First-principles data

Formula & Symmetry & Case & Method & Remark & Result \\
\hline
monoclinic Co$_{2}$Ni$_{4}$Pd$_{3}$(001) slab & C2/m & 5.5 Å thick & PBEsol+DMFT & - & largest long-lived d-shell local moment in the paramagnetic state 1.806 Bohr magnetons; largest equal-time local magnetic moment of any d shell 1.948 Bohr magnetons \\
trigonal Co$_{2}$Ir & P$\bar{3}$m1 & Ni$_{Co}$ defect (site 4 of 4), 12.5% Ni doping & PBEsol+DMFT & not the ground state & largest long-lived d-shell local moment in the paramagnetic state 0.974 Bohr magnetons; largest equal-time local magnetic moment of any d shell 1.680 Bohr magnetons \\
hexagonal Co$_{11}$Ir$_{3}$ & P$\bar{6}$m2 & - & PBEsol+DMFT & - & largest long-lived d-shell local moment in the paramagnetic state 0.800 Bohr magnetons; largest equal-time local magnetic moment of any d shell 1.636 Bohr magnetons \\
orthorhombic FeN$_{2}$(010) slab & Pnnm & 4.6 Å thick & PBEsol+DMFT & - & largest long-lived d-shell local moment in the paramagnetic state 1.666 Bohr magnetons; largest equal-time local magnetic moment of any d shell 2.141 Bohr magnetons \\
L12 FePt$_{3}$ & Pm$\bar{3}$m & - & PBEsol+DMFT & not the ground state & largest long-lived d-shell local moment in the paramagnetic state 2.894 Bohr magnetons; largest equal-time local magnetic moment of any d shell 3.039 Bohr magnetons \\
Zr2CrN3 & Immm & (010) surface, 4.5 Å film & PBEsol+DMFT & - & largest long-lived d-shell local moment in the paramagnetic state 3.154 Bohr magnetons; largest equal-time local magnetic moment of any d shell 3.398 Bohr magnetons \\
tetragonal FeMnSn$_{4}$(100) slab & I422 & 12.9 Å thick & PBEsol+DMFT & - & largest long-lived d-shell local moment in the paramagnetic state 3.289 Bohr magnetons; largest equal-time local magnetic moment of any d shell 3.473 Bohr magnetons \\
monoclinic O$_{6}$Ta$_{2}$Ti & Cm & - & PBEsol+DMFT & - & largest long-lived d-shell local moment in the paramagnetic state 0.139 Bohr magnetons; largest equal-time local magnetic moment of any d shell 1.273 Bohr magnetons \\
AlC$_{2}$Zr$_{3}$ MAX phase & - & Pd$_{Al}$ defect, 1 out of 6 & PBEsol+DMFT & - & largest long-lived d-shell local moment in the paramagnetic state 0.000 Bohr magnetons; largest equal-time local magnetic moment of any d shell 0.738 Bohr magnetons \\
tetragonal Co$_{2}$IrTi$_{3}$ & P4/mmm & Pt$_{Co}$ defect, 1 out of 8 & PBEsol+DMFT & - & largest long-lived d-shell local moment in the paramagnetic state 0.497 Bohr magnetons; largest equal-time local magnetic moment of any d shell 1.626 Bohr magnetons \\
tetragonal AlCoGe(100) slab & P4/nmm & 5.8 Å thick & PBEsol+DMFT & - & largest long-lived d-shell local moment in the paramagnetic state 0.228 Bohr magnetons; largest equal-time local magnetic moment of any d shell 1.369 Bohr magnetons; quasiparticle mass enhancement 1.317 \\
Pd3NiZn2 & Cmmm & (010) surface, 6.3 Å film & PBEsol+DMFT & - & largest long-lived d-shell local moment in the paramagnetic state 0.875 Bohr magnetons; largest equal-time local magnetic moment of any d shell 1.022 Bohr magnetons \\
monoclinic Fe$_{2}$PtRe & C2/m & - & PBEsol+DMFT & not the ground state & largest long-lived d-shell local moment in the paramagnetic state 0.603 Bohr magnetons; largest equal-time local magnetic moment of any d shell 1.921 Bohr magnetons; quasiparticle mass enhancement 1.590 \\
FeIn2O4 & I41/amd & neutral In-on-Fe antisite, 28-atom cell & PBEsol+DMFT & - & largest long-lived d-shell local moment in the paramagnetic state 3.875 Bohr magnetons; largest equal-time local magnetic moment of any d shell 3.893 Bohr magnetons \\
tetragonal FeNb$_{2}$PtSn$_{2}$ & I$\bar{4}$2d & - & PBEsol+DMFT & - & largest long-lived d-shell local moment in the paramagnetic state 0.055 Bohr magnetons; largest equal-time local magnetic moment of any d shell 1.740 Bohr magnetons \\
cubic O$_{2}$Ru & Pa$\bar{3}$ & - & PBEsol+DMFT & - & largest long-lived d-shell local moment in the paramagnetic state 0.531 Bohr magnetons; largest equal-time local magnetic moment of any d shell 1.676 Bohr magnetons \\